Simulation summary

optB88-vdW//rev-vdW-DF2 run on CCCHCO* fragmentation step giving CHCO* + C2* on an Mo(110) slab (remark: not checked against measurements) finished: reaction energy for separately adsorbed reactants and products = -0.63 eV
r²SCAN+rVV10//rev-vdW-DF2 run on cyclo[CCHCH(O)CHCH]* + O* → cyclo[CCCH(O)CHCH]* + OH* on Ru(10-11) (remark: not checked against measurements) finished: reaction energy for separately adsorbed reactants and products = 0.77 eV